First-principles data

1. rhombohedral Y2Cu2O2(OH)SeS (0001) [#166]: r2SCAN+D4 specific surface energy 0.2 J/m^2
2. tetragonal Zn2AlPN4 (123) [#82]: r2SCAN (remark: may be polar) specific surface energy 2.7 J/m^2
3. Nb5Ge3B [I4/mcm], (001) surface: r2SCAN (remark: perhaps lowered by a distortion) specific surface energy 1.9 J/m^2
4. monoclinic CdIn3GeN5 (101) [#4]: r2SCAN specific surface energy 1.4 J/m^2